DFT results

- Ba2Mg3Ag (space group R-3m, no. 166): r²SCAN absorption cross section per particle volume (C_abs/V) for a small sphere immersed in water, 400 to 700 nm 34 μm²/μm³, absorption cross section per particle volume (C_abs/V) for a small sphere immersed in water, 700 to 1350 nm 5.2 μm²/μm³
- Sn2AsSe (space group I41/amd, no. 141): r2SCAN+rVV10 absorption cross section per particle volume (C_abs/V) for a small sphere immersed in water, 400 to 700 nm 8.8 μm²/μm³, absorption cross section per particle volume (C_abs/V) for a small sphere immersed in water, 700 to 1350 nm 4.7 μm²/μm³
- AgAu6Zn5 (space group Cmmm, no. 65): r²SCAN absorption cross section per particle volume (C_abs/V) for a small sphere immersed in water, 400 to 700 nm 18 μm²/μm³, absorption cross section per particle volume (C_abs/V) for a small sphere immersed in water, 700 to 1350 nm 0.98 μm²/μm³
- GaTi8N4 (space group I4/m, no. 87): r²SCAN absorption cross section per particle volume (C_abs/V) for a small sphere immersed in water, 400 to 700 nm 15 μm²/μm³, absorption cross section per particle volume (C_abs/V) for a small sphere immersed in water, 700 to 1350 nm 5.5 μm²/μm³
- Ti3N2 (space group P-3m1): r²SCAN absorption cross section per particle volume (C_abs/V) for a small sphere immersed in water, 400 to 700 nm 18 μm²/μm³, absorption cross section per particle volume (C_abs/V) for a small sphere immersed in water, 700 to 1350 nm 4.6 μm²/μm³
- MgPd14Sb (space group P4/mmm): r²SCAN absorption cross section per particle volume (C_abs/V) for a small sphere immersed in water, 400 to 700 nm 18 μm²/μm³, absorption cross section per particle volume (C_abs/V) for a small sphere immersed in water, 700 to 1350 nm 3.8 μm²/μm³
- NbRhGa2 (space group P4/mmm, no. 123): r²SCAN absorption cross section per particle volume (C_abs/V) for a small sphere immersed in water, 400 to 700 nm 15 μm²/μm³, absorption cross section per particle volume (C_abs/V) for a small sphere immersed in water, 700 to 1350 nm 5.0 μm²/μm³
- Ca5Ir2Zn5 (space group C2/m, no. 12): r²SCAN absorption cross section per particle volume (C_abs/V) for a small sphere immersed in water, 400 to 700 nm 24 μm²/μm³, absorption cross section per particle volume (C_abs/V) for a small sphere immersed in water, 700 to 1350 nm 7.7 μm²/μm³